1. SiCl4 adsorbed on hydroxylated MgO(111), with 13.1 bridging OH per nm², coverage 1.09 per nm², intact: r²SCAN+rVV10 (remark: not checked against measurements; a bond of the surface opens) binding energy to the surface (negative if bound) -0.67 eV
2. SiI4 on amorphous HfO2 with 6.7 OH/nm², molecular adsorption, coverage 0.84 nm⁻²: rev-vdW-DF2//r²SCAN+rVV10 (remark: not checked against measurements; one small patch, and a learned potential made the glass; at best metastable, as a reacted form is lower in r2SCAN+rVV10) binding energy to the surface (negative if bound) -1.18 eV
3. HCOOH adsorbed on the clean Cu(111) surface, molecular adsorption, coverage 1.14 nm⁻²: vdW-DF2 (remark: the same calculation in r2SCAN+rVV10 missed its lab check) binding energy to the surface (negative if bound) -0.30 eV
4. adsorbed CH3I on Mo(111): RPBE//rev-vdW-DF2 (remark: the same calculation in rev-vdW-DF2 missed its lab check) ΔE_ads (negative for stable adsorption) -0.43 eV, formation energy (gas-phase references: CH4, HI, H2) 0.30 eV
5. Ni(acac)2 adsorbed on α-cristobalite SiO2(101) with 4.9 single silanols per nm², coverage 0.61 per nm², intact: RPBE-D3//r²SCAN+rVV10 (remark: the same calculation in r2SCAN+rVV10 missed its lab check) binding energy to the surface (negative if bound) -1.29 eV
6. SiMe3(NMe2) adsorbed on Si(111), with one H on each top Si atom, coverage 0.87 per nm², intact: ωB97M-V//r²SCAN+rVV10 (remark: not checked against measurements) binding energy to the surface (negative if bound) -0.45 eV
7. NH3 on a β-Si3N4(10-10) substrate with NH2 and NH areal densities of 4.5 and 4.5 nm⁻², respectively, molecular adsorption, coverage 0.76 nm⁻²: r²SCAN+rVV10 (remark: not checked against measurements) binding energy to the surface (negative if bound) -0.40 eV
8. iPr-dad adsorbed on Co/Si-terminated CoSi2(110), iPr-dad: 1,4-diisopropyl-1,4-diazabutadiene: rev-vdW-DF2 (remark: this method missed its lab check) ΔE_ads (negative for stable adsorption) -2.69 eV, formation energy (gas-phase references: CH4, NH3, H2) 5.60 eV